When the reaction Al(iPr-amd)(CH3)* → Al(iPr-amd)* + CH3* on Al/Cu-terminated η2-CuAl(001) (axes b < c < a) (iPr-amd: N,N'-diisopropylacetamidinate) is calculated with rev-vdW-DF2 (remark: the barrier may be far too high, as the path may not begin at the reactant's lowest pose), the aluminum-carbon distance in the activated complex (bond being broken) is 2.93 Å, the abs(ν$_{imag}$) at the TS, rigid slab is 46 cm-1, the Q$_{ads}$^TS (Bader, net) is 0.19 e and the ZPE correction to E$_a$,fwd is -0.01 eV.